Computed values

Task: estimate the optB88-vdW result for monoclinic TaNb$_{3}$P$_{3}$N [Cm] (remark: doubtful: it includes the strain energy of another functional's geometry).
Answer: ΔH$_{mix}$ relative to TaNb$_{3}$P$_{4}$ (Cm) and TaNb$_{3}$N$_{4}$ (Cm) 148.9 meV/atom